Computed values

At the r²SCAN with HSE06 band edges level, Ag replacing Ge (Ag_Ge) in zinc-blende GeSi (remark: a further charge may be stable) shows a maximum stable charge state of 0.00 e.
At the HSE06 level, Ge on As's site in As2Se3 in C2/m (on the 4i site with 6 Se neighbours at a mean 2.68 Å) (remark: a further charge may be stable; this method missed its lab check) shows a maximum stable charge state of 1 e and a lowest value of q among the stable charge states of -1 e.
According to HSE06, Ag on W's site in 2H-WSe2 in P63/mmc has a maximum stable charge state of 1 e and a lowest value of q among the stable charge states of -2 e.
According to r²SCAN with HSE06 band edges, Sb replacing Al (Sb_Al) in YAG (YAG) (on the 16a site with 6 O neighbours at a mean 1.92 Å) (remark: a further charge may be stable) has a maximum stable charge state of 2 e and a lowest value of q among the stable charge states of 0.00 e.
At the HSE06 level, interstitial nickel within the layer of free-standing single-layer 2H-MoS2 (remark: a further charge may be stable) shows a highest stable charge state of 1 e and a smallest stable q (signed) of 0.00 e.
According to HSE06, As replacing C (As_C) in 4H-silicon carbide (on the 2b site with 4 Si neighbours at a mean 1.88 Å) (remark: a further charge may be stable; this method missed its lab check) has a maximum stable charge state of 1 e and a lowest value of q among the stable charge states of 0.00 e.
At the HSE06 level, Au on Zr's site in monoclinic ZrO2 in P21/c shows a maximum stable charge state of 1 e and a lowest value of q among the stable charge states of -3 e.
At the HSE06 level, Cr replacing Al (Cr_Al) in zinc-blende aluminum arsenide in F-43m, no. 216 (remark: this method missed its lab check) shows a maximum stable charge state of 1 e and a lowest value of q among the stable charge states of -1 e.
According to r²SCAN+rVV10 with HSE06 band edges, the As interstitial (As_i) in tungstenite (tungsten disulfide) in P6_3/mmc, no. 194 (remark: a lower state may be missing) has a maximum stable charge state of 2 e and a lowest value of q among the stable charge states of -1 e.
At the r²SCAN with HSE06 band edges level, Zn on Sc's site in ScAl7N8 in Cm (an ordered alloy) (remark: a further charge may be stable; this method missed its lab check) shows a maximum stable charge state of 0.00 e and a lowest value of q among the stable charge states of -1 e.
According to r²SCAN with HSE06 band edges, Sb replacing Si (Sb_Si) in silicon carbodiimide nitride (Si2CN4) in Aea2, no. 41 (remark: a further charge may be stable; this method missed its lab check) has a maximum stable charge state of 1 e and a lowest value of q among the stable charge states of -1 e.
At the r²SCAN with HSE06 band edges level, C replacing Si (C_Si) in beta-silicon nitride in P6_3/m, no. 176 shows a maximum stable charge state of 1 e and a lowest value of q among the stable charge states of -2 e.
At the r²SCAN+rVV10 with HSE06 band edges level, the Cu interstitial (Cu_i) in 1T-hafnium disulfide (remark: a lower state may be missing) shows a maximum stable charge state of 1 e and a lowest value of q among the stable charge states of 0.00 e.
At the r²SCAN with HSE06 band edges level, the C interstitial (C_i) in HZO (HfZrO4) in Cmmm, no. 65 (remark: a lower state may be missing; a further charge may be stable) shows a maximum stable charge state of 4 e and a lowest value of q among the stable charge states of -2 e.
At the DD-RSH-CAM level, Sb replacing Al (Sb_Al) in wurtzite aluminum nitride in P6_3mc, no. 186 (remark: a further charge may be stable) shows a maximum stable charge state of 2 e.
At the HSE06 level, Sc replacing Sn (Sc_Sn) in α-tin monoxide (remark: a further charge may be stable; this method missed its lab check) shows a maximum stable charge state of 1 e and a lowest value of q among the stable charge states of 0.00 e.
According to r²SCAN with HSE06 band edges, Re replacing La (Re_La) in hexagonal lanthanum oxide (remark: a further charge may be stable) has a maximum stable charge state of 4 e and a lowest value of q among the stable charge states of -4 e.
At the HSE06 level, interstitial F in rhombohedral BaTiO3 in R3m (remark: a lower state may be missing; a charge may not be stable; the guest may have taken a host atom's site; a further charge may be stable; this method missed its lab check) shows a maximum stable charge state of 2 e.
According to DD-RSH-CAM, B replacing Ce (B_Ce) in ceria (CeO2) (remark: this method missed its lab check) has a maximum stable charge state of 3 e and a lowest value of q among the stable charge states of -1 e.
According to r²SCAN with HSE06 band edges, Mo on Ta's site in Ta3N5 in Cmcm (on the 8f site with 6 N neighbours at a mean 2.09 Å) has a maximum stable charge state of 1 e and a lowest value of q among the stable charge states of -1 e.
At the HSE06 level, Se replacing one Ge atom in isolated 1L puckered GeSe shows a highest stable charge state of 0.00 e and a smallest stable q (signed) of -2 e.
According to r²SCAN+rVV10 with HSE06 band edges, As replacing Te (As_Te) in 2H-molybdenum ditelluride (remark: a further charge may be stable; this method missed its lab check) has a maximum stable charge state of 0.00 e and a lowest value of q among the stable charge states of -1 e.
According to DD-RSH-CAM, Cu replacing Al (Cu_Al) in CuAu-ordered GaAlAs2 (an ordered alloy) (remark: a further charge may be stable; this method missed its lab check) has a maximum stable charge state of 0.00 e and a lowest value of q among the stable charge states of -2 e.
According to HSE06, Ag replacing Ti (Ag_Ti) in anatase titanium dioxide (remark: a charge may not be stable; a further charge may be stable) has a maximum stable charge state of 3 e.